First-principles data

monoclinic B1 O4 Rb3 [P2₁/c], (110) slab
functional: r2SCAN
specific surface energy: 0.29 J/m^2

cubic Hg1 In2 S2 Se2 [F-43m]
functional: r2SCAN
r2SCAN high-frequency relative permittivity: 9.07

hexagonal Ge1 Th1 [P6₃/mmc]
functional: HSE06
computed bandgap energy: 0.00 eV

hexagonal B1 N1 [P6₃mc]
functional: r2SCAN
remark: no self-trapped carrier was found
energy gain upon hole self-trapping: 0.00 eV

orthorhombic Ag2 Sb1 Tb5 [Pna2₁], (101) slab
functional: r²SCAN+rVV10
specific surface energy: 1.33 J/m^2

rock-salt BaO [Fm-3m]
functional: r²SCAN+rVV10
density ρ: 6.06 g cm⁻³
cohesive energy: 5.37 eV atom⁻¹
measured: density = 5.992 g/cm³ (rock salt, 298 K, X-ray density), cohesive energy = 983 kJ/mol (298 K, standard enthalpy of atomisation)

Fe6CoAu2 [Immm]
functional: r2SCAN
bulk elastic modulus: 168 GPa

tetragonal Bi1 Pd4 Pt4 [I4/mmm]
functional: r2SCAN
modulus of elasticity in shear: 45 GPa
Young's modulus E: 126 GPa

monoclinic K24 Mo11 O45 [Pm]
functional: r2SCAN
computed bandgap energy: 1.30 eV

rhombohedral As1 B7 P6 [R3]
functional: r2SCAN
modulus of elasticity in shear: 168 GPa
Young's modulus E: 377 GPa

hexagonal Bi1 Sc8 Te7 [P-6m2], no spin
functional: r²SCAN+rVV10
ΔEf: -1.30 eV atom⁻¹

orthorhombic Ni1 Pt1 Si2 [Pmc2₁], (110) slab, no spin
functional: r2SCAN
specific surface energy: 1.44 J/m^2

trigonal Cu2 Pd6 Ta1 [P-31m]
functional: r2SCAN
average volume per atom: 14.5 Å3/atom

tetragonal Be1 Hg1 Te2 [I-42d]
functional: DD-r²SCANH with spin-orbit coupling
computed bandgap energy: 1.70 eV

orthorhombic Cl1 In1 S2 Sn1 [Pnma]
functional: HSE06
computed bandgap energy: 2.50 eV

Lu2O2Se [P-3m1]
functional: HSE06
computed bandgap energy: 3.06 eV